Simulation summary

Within HSE, CaB2S4 (Cc, no. 9) is found to have a calculated energy gap of 3.55 eV.

HgTlSbS3 (P2_1/m, no. 11) was studied in HSE, where its calculated energy gap equals 1.50 eV.

Pt2PdSc3 (P-3m1, no. 164) was studied in r²SCAN, where its calculated energy gap equals 0.00 eV.

Within r²SCAN, CdRb3B5O10 (P2_1/c, no. 14) is found to have a calculated energy gap of 4.34 eV.

AlCu2YSr2O7 (Ima2, no. 46) was studied in HSE, where its calculated energy gap equals 2.77 eV.

Within HSE, CdCaCs2Br6 (P-3m1, no. 164) is found to have a calculated energy gap of 4.43 eV.

HfTlSe2F (P2_1/m, no. 11) was studied in r2SCAN+rVV10, where its calculated energy gap equals 1.43 eV.

Within HSE, AmO2F2 (R-3m, no. 166) is found to have a calculated energy gap of 4.36 eV.

Within r²SCAN, Au2AgSr4 (Cm, no. 8) is found to have a calculated energy gap of 0.00 eV.

Within HSE, AgCrHfS4 (P2/m) is found to have a calculated energy gap of 1.73 eV.

Bi2PtTe (R-3m, no. 166) was studied in HSE, where its calculated energy gap equals 0.00 eV.

GaRh4Sr2As3 (P-4m2, no. 115) was studied in r²SCAN, where its calculated energy gap equals 0.00 eV.